At the DFT (r2SCAN) level, L12 PbPt₃ in Pm3̄m shows a net magnetic moment μ of 0.0 μB/atom.

According to DFT (r2SCAN), NaNbO₂ in P6₃/mmc has a high-frequency dielectric constant ε∞ (r2SCAN) of 7.73.

At the DFT (r2SCAN) level, BaLa₂Te₃ in P3̄m1 shows a heat of formation of -1.9 eV per atom.

At the DFT (PBEsol) level, the (131) surface of Sc6GeSe5 in C2/m shows a surface energy σ of 0.6 J/m^2.

At the DFT (r2SCAN) level, CTeY₂ in P6₃/mmc shows an incompressibility of 92 GPa.

According to derived from AMSET without the carriers' screening of phonons (r²SCAN's bands fitted to HSE06's, with spin-orbit coupling), and from the phonons' Boltzmann equation (r²SCAN+rVV10), HgMgSe₄Zn₂ in I4̄2m has an n-type zT_max at 600 K with κ_lat extrapolated from 300 K of 0.163.

According to hybrid DFT (HSE06), B₂GaO₆Sc in R3̄ has a calculated electronic band gap of 6.5 eV.

At the DFT (r2SCAN) level, CsCuMgS₂ in Cmme shows an incompressibility of 26 GPa.